formula & symmetry & system & functional & result \\
\hline
ZrPdSb & Pnma & (100) surface, ending in Zr over Pd & r2SCAN meta-GGA & E$_{surf}$ 1.4 J/m2 \\
6H-ZnS & - & sulfur self-interstitial & r²SCAN with HSE06 band edges & PL FWHM (300 K, hole capture, initial charge -2) 0.43 eV \\